1. Sn₂Pb₂In₄K₃Rb (I4mm): DFT (LDA) (remark: doubtful: it includes the strain energy of another functional's geometry) formation energy referenced to the P4mm phases of Rb₂In₂PbSn and K₂In₂PbSn 1.365 meV atom⁻¹
2. SnPbIn₂KRb (Imm2): DFT (LDA) (remark: doubtful: it includes the strain energy of another functional's geometry) formation energy referenced to the P4mm phases of Rb₂In₂PbSn and K₂In₂PbSn 1.621 meV atom⁻¹